According to r2SCAN ΔSCF on r2SCAN+rVV10 geometries, a C atom (bonded to 3 H and O; one of 4 alike) of intact adsorbed Ti(OMe)4 on clean (010) face of orthorhombic NiSi (Pnma, shortest axis b) (surface coverage 0.89 nm⁻²) (remark: not checked against measurements; the thin slab distorts; the surface is metastable, as it has a lower form; partly dissociated, with a bond stretched by over 18%) has a core-level C 1s binding-energy shift (relative to C bonded to 3 H and O in gaseous Ti(OMe)4, after adding the adsorbate-free surface's work function) of -0.39 eV, an initial-state part of the C 1s shift (relative to C bonded to 3 H and O in gaseous Ti(OMe)4, after adding the adsorbate-free surface's work function) of 1.68 eV and a final-state (screening) part of the C 1s shift (relative to C bonded to 3 H and O in gaseous Ti(OMe)4, after adding the adsorbate-free surface's work function) of -2.07 eV.
At the ωB97M-V//r2SCAN+rVV10 level, the ligand transfer F* + BBr3 → Br* + BFBr2, which hands Br to a top Zn atom (originally bonded to 5 F) on (110) ZnF2 surface (1.65 nm² supercell) (remark: not checked against measurements; the product has a lower form) shows a reaction energy (from the most strongly bound state found to the separated products) of 1.45 eV.